First-principles data

When the PtNiSi2 (110) surface in P4mm, #99 (thickness t = 6.9 Å) is calculated with MACE-MPA-0 (machine-learned potential), the surface energy is 0.90 J/m2. We ran GGA-PBEsol on the (001) surface of W3Mo2Si10 in Fmmm (11.3 Å film) and found that its surface energy is 2.41 J/m2. We ran HSEsol on the ordered Sc0.5In0.5N (010) surface in C2/m, #12 (thickness t = 8.0 Å) and found that its computed band gap is 0.58 eV. We ran GGA-PBEsol on a neutral Ge interstitial in TiGeCSi in P3m1 (36-atom cell, from the pure elements) and found that its defect formation energy is 1.08 eV. When BiSb5Te5Se in P3m1, #156 is calculated with SevenNet-l3i5 (machine-learned potential) (remark: doubtful: it includes the strain energy of another functional's geometry), the energy of mixing from Bi6Te5Se and Sb6Te5Se in the P3m1 structure is 10.47 meV/atom. When ordered Zn0.25Cd0.75Te0.75Se0.25 in R3m, #160 is calculated with WC (remark: doubtful: it includes the strain energy of another functional's geometry), the energy of formation is -0.41 eV/atom. We ran GGA-PBEsol on the SnCuO2 (100) surface in P4/nmm, #129 (thickness t = 3.8 Å) and found that its work function is 4.48 eV. We ran GGA-PBE on the ordered Ge0.5Sn0.5C (11-20) surface in R3m, #160 (thickness t = 5.1 Å) and found that its work function is 4.41 eV. When Hf5N5S2 in C2/m, #12 is calculated with SevenNet-l3i5 (machine-learned potential), the elastic Debye temperature is 365.5 K. We ran GGA-PBE on ordered GeZr0.5Ti0.5O3 in I4mm, #107 and found that its mean electron mass is 0.45 m_e. When a neutral Sn_Si center (site 4 of 5) in SnSi5Ge6 in Cm, #8 (36-atom host supercell, chemical potentials taken from the elemental phases) is calculated with GGA-PBEsol, the defect formation energy is 0.16 eV. We ran r2SCAN+D3(BJ) on a neutral Ti vacancy (site 2 of 2) in Ti3WSi8 in C2 (36-atom cell, from the pure elements) (remark: doubtful: it includes the strain energy of another functional's geometry) and found that its defect formation energy is 2.31 eV. We ran GGA-PBEsol on the SnSi4C3Ge2 (100) surface in I-4m2, #119 (thickness t = 3.5 Å) and found that its computed band gap is 0.17 eV. We ran RPBE+D3 on the (0001) surface of akimotoite (MgSiO3) in R-3 (4.6 Å film) and found that its ionization energy is 4.18 eV. We ran r2SCAN meta-GGA on a sheet of MoSe2 and found that its computed band gap is 1.69 eV. We ran vdW-DF-cx on the LuNaSSe (100) surface in I41md, #109 (thickness t = 11.2 Å) and found that its ionization energy is 5.05 eV.